{"compound": "a-HfO2 with F coverage of 6.7 nm⁻²", "system": "O atom (bonded to C) of intact adsorbed CO2, surface concentration Γ = 0.84 nm⁻²", "method": "r2SCAN on r2SCAN+rVV10 geometries", "remark": "one small patch, and a learned potential made the glass; the surface is metastable, as it has a lower form; a bond of the surface opens; less sure, as electrons probably drifted into a level that the hole pulls down", "Bader charge on core-ionised O, counting the hole's positive charge [e]": -0.57, "number of electrons gained by the adsorbate on core-hole formation from Bader analysis, which overestimates the charge transfer": 0.15}
{"compound": "substitutional N on the O site in amorphous In-Ga-O (In:Ga = 1:5)", "method": "DD-PBE0", "remark": "a learned potential made the glass; not checked against measurements, and a related check on crystals missed; a single hole may be bound too weakly", "σ(U) over sites [eV]": 0.58}